First-principles data

- PbSe2 [I4/mcm], +0.75% uniaxial strain along [100]: optB88-vdW (remark: without LO-TO splitting) highest phonon wavenumber at q = 0 (without LO–TO splitting) 246 cm^-1
- BaBiO2Cl [No. 107]: PBEsol (remark: without LO-TO splitting) highest phonon wavenumber at q = 0 (without LO–TO splitting) 422 cm^-1
- TiP2O6F2 [P-3m1], +0.75% biaxial strain in the (0001) plane: SevenNet-l3i5+D3(BJ) (machine-learned potential) (remark: without LO-TO splitting) highest phonon wavenumber at q = 0 (without LO–TO splitting) 1113 cm^-1
- MgPb2I6 [No. 12], ε_[010] = -3%, uniaxial: HSE06+D3(BJ) (remark: without LO-TO splitting) highest phonon wavenumber at q = 0 (without LO–TO splitting) 225 cm^-1
- Cd4SSe2Te [P-4m2]: PET-OMat-S (machine-learned potential) (remark: without LO-TO splitting) highest phonon wavenumber at q = 0 (without LO–TO splitting) 234 cm^-1
- LaCo2SnSi [No. 107]: PBEsol (remark: without LO-TO splitting) highest phonon wavenumber at q = 0 (without LO–TO splitting) 390 cm^-1
- AuNi [No. 221]: PBEsol (remark: without LO-TO splitting) highest phonon wavenumber at q = 0 (without LO–TO splitting) 210 cm^-1
- Ba2BiNbO6 [C2/m]: r2SCAN (remark: without LO-TO splitting) highest phonon wavenumber at q = 0 (without LO–TO splitting) 751 cm^-1